DFT results

Calculations on a neutral Y vacancy in YCoGa5 in P4/mmm (28-atom cell) with DFT (PBE) yield an average outward relaxation of the first-neighbor shell around the defect of -0.134 Å and a largest host-atom relaxation distance of 0.170 Å.